According to r²SCAN, AlP (space group F-43m) doped with 3.8×10²⁰ cm⁻³ Cd occupying 1.56% of the Al sublattice (neutral dopants in a periodic supercell, lattice constants fixed at the undoped r2SCAN values, -43m site symmetry) (remark: not checked against measurements) has a mean nearest-neighbor distance of Cd of 2.521 Å, a displacement of Cd from the lattice site of 0.00 Å and a mean nearest-neighbor distance of the replaced atom in the undoped host of 2.372 Å.